Calculated properties

Task: estimate the r²SCAN+U result for Na2CoCl4 (sodium tetrachlorocobaltate) in Pnma.
Answer: distance to the next valence band of its spin 0.00 eV

Task: estimate the r²SCAN+rVV10 result for InScMnSe3 in P21/m.
Answer: distance to the next valence band of its spin 0.27 eV

Q: What does DFT (r2SCAN) give for Ir2Ba3LiO9 in P63/mmc?
A: The distance to the next valence band of its spin is 0.00 eV.

Q: What does r²SCAN+U give for InFeTeO6 in P42nm?
A: The distance to the next valence band of its spin is 0.21 eV.

Q: What does r²SCAN+U give for FeMgGe2O6 in C2/c?
A: The distance to the next valence band of its spin is 0.20 eV.

Task: estimate the DFT (r2SCAN) result for Mn2Sr2OSe2F2 in I4/mmm.
Answer: distance to the next valence band of its spin 0.58 eV

Q: What does r²SCAN+U give for CoNa6F8 in Fm-3m?
A: The distance to the next valence band of its spin is 0.00 eV and the distance to the valence top of the other spin is 0.74 eV.

Task: estimate the DFT (r2SCAN) result for monoclinic gadolinium oxide.
Answer: distance to the next valence band of its spin 0.00 eV